## Ga3PAs2 (C2/m), C2/m chemical order, 50% hetero-pairs
optB88-vdW results
remark: doubtful: it includes the strain energy of another functional's geometry
total energy with respect to the C2/m configuration with 56% unlike-atom pairs: -3.715 meV atom⁻¹